[DFT (PBEsol)] Sc2Ge2Te7 [C2/m]: density of states within about 0.4 eV of the Fermi level = 0.446 states/eV per atom
[MVS] C14H24Ge2 [C2/m] (remark: doubtful): electron effective mass = 2.61 m_e
[HSE06 hybrid DFT] B6NP5 [Pmm2], (001) plane strained biaxially by +3%: onset of strong absorption (10 per μm) = 4.379 eV, reflectance at 589 nm = 23.54 %, refractive index at 589 nm = 2.885, extinction coefficient at 589 nm = 0.015, refractive index at 193 nm = 4.243, extinction coefficient at 193 nm = 1.590
[SevenNet-0 (machine-learned potential)] AlFeMn7Ta3 [P3m1]: formation energy = -0.3 eV/atom